{"compound": "SnZn8Ge3O16", "space_group": "Cm", "method": "rigid-ion Morse (force field)", "remark": "doubtful: the cell isn't fully relaxed", "V/N [Å3/atom]": 11}
{"compound": "B3N2P", "space_group": "I-4m2", "system": "external pressure of 3 GPa", "method": "GFN1-xTB (tight binding)", "V/N [Å3/atom]": 8}
{"compound": "Ge3SeTe2", "space_group": "C2/c", "method": "DFT (r2SCAN)", "V/N [Å3/atom]": 25}
{"compound": "Hg5Se4Te", "space_group": "R3m", "method": "r²SCAN-L", "V/N [Å3/atom]": 32}